Ga1 In1 O4 Zn1 (P2/m), F(O)-N(O) complex, Ga and Zn ordered in rows, charge +1, spin 1/2, on the O site with 2 Ga and 2 Zn at a mean 2.03 Å and the O site with 3 In and 1 Zn at a mean 2.12 Å, about Cs symmetry, nucleus: F with 1 Zn at 2.20 Å and 3 In at 2.29 to 2.30 Å, part of the defect, 2.86 Å from the atom with the most spin / r²SCAN on HSE06 geometries (remark: in a test radical the isotropic part was over 25% off the all-electron value) / isotropic ¹⁹F hyperfine coupling a: 13.8 MHz / axial ¹⁹F hyperfine coupling b (A∥ = a + 2b): 14.3 MHz
monoclinic HfO2, Si(Hf)-Sn(Hf) complex, charge 0 / r2SCAN / Bader charge of O (one atom 2.9 Å from the defect's centre): -1.48 e / Bader charge of O (one atom 3.0 Å from the defect's centre): -1.30 e / Bader charge of Hf (one atom 3.1 Å from the defect's centre): 2.64 e / Bader charge of O (one atom 3.3 Å from the defect's centre): -1.29 e / Bader charge of O (one atom 3.6 Å from the defect's centre): -1.35 e / Bader charge of O (one atom 3.7 Å from the defect's centre): -1.28 e
AlBr3 adsorbed on α-cristobalite SiO2(101) with 4.9 single silanols per nm², coverage 0.61 per nm², intact / RPBE-D3//r²SCAN+rVV10 (remark: the same calculation in r2SCAN+rVV10 missed its lab check; counts from the monomer, though the vapour can be largely dimers) / adsorption energy (negative if bound): -1.36 eV
a single W adatom on Ru(0001) under 3% of biaxial tension / transition-state theory on PBEsol with r²SCAN+rVV10's prefactor (remark: not checked against measurements) / rate per path of hopping in the easiest direction (25 °C): 320 s⁻¹ / rate per path of hopping in the easiest direction (100 °C): 30000 s⁻¹ / rate per path of hopping in the easiest direction (250 °C): 5.5e+06 s⁻¹ / rate per path of hopping in the easiest direction (400 °C): 9.8e+07 s⁻¹
bond scission of adsorbed CH2CO that gives CH2C* and O* on molybdenum (111) / r²SCAN+rVV10//rev-vdW-DF2 (remark: the same calculation in rev-vdW-DF2 missed its lab check) / activation barrier from the adsorbed reactant: 0.38 eV / energy of the transition state relative to the gas-phase reactant: -2.54 eV